First-principles data

With one-shot HSE06 on r²SCAN+rVV10 orbitals and geometries, we obtain for an M-phase (P21/c) ZrO₂ (111) film with 5 layers of metal ions and vacuum on both sides (-3% in-plane biaxial strain, unpassivated) (remark: this method missed its lab check; the k-mesh can miss a band edge) an average bulk-referenced IP of the two surfaces of 8.29 eV.

With r²SCAN+rVV10, we obtain for a free-standing (010) film of 6 cation layers cut from antipolar orthorhombic (Pbca) Hf0.5Zr0.5O2 (indexed on a 10.0 × 5.2 × 5.1 Å cell, Hf and Zr in alternate planes, in-plane lattice relaxed, with areas as cut, bare) (remark: not checked against measurements; the k-mesh can miss a band edge) an ionization energy of the surface with the higher vacuum level of 8.29 eV, an ionisation energy I measured to the lower of the slab's two vacuum levels of 7.46 eV, a depth of the conduction band minimum below the higher of the two surface vacuum levels of 4.75 eV, a lower-vacuum-level-side electron affinity of 3.91 eV and a calculated band gap (counting any surface states) of 3.55 eV.

With one-shot HSE06 on r²SCAN+rVV10 orbitals and geometries, we obtain for an M-phase (P21/c) HfO₂ (-111) film with 6 layers of metal ions and vacuum on both sides (bare, doped with 2 N for O and 1 O vacancy per 44 Å² cell, dopants in the outermost cation layer) (remark: not checked against measurements; the k-mesh can miss a band edge) an ionisation energy at the face closer to the dopants of 6.39 eV, an ionisation potential of the surface furthest from the dopants of 6.76 eV, an electron affinity of the surface near the dopants of 1.99 eV, an electron affinity (EA) at the face farther from the dopants of 2.36 eV and a calculated band gap (counting any surface states) of 4.40 eV.